First-principles data

According to harmonic transition-state theory on r2SCAN+rVV10//rev-vdW-DF2, Ru(acac)3* → Ru(CH₃C(O)CHC(CH₂)O)(acac)2* + H* on C₂H₅-modified Ru(0001) (C₂H₅ coverage 3.1 nm⁻²) (1.59 nm² cell, acac: acetylacetonate) (remark: the same calculation in rev-vdW-DF2 missed its lab check on clean surfaces' barriers; may be too fast, as any rise to the separated fragments isn't counted) has a log₁₀ of the forward rate constant kf (s⁻¹) at 200 °C of 8.4, a log₁₀ of the forward rate constant kf (s⁻¹) at 300 °C of 9.1 and a log₁₀ of the forward rate constant kf (s⁻¹) at 400 °C of 9.7.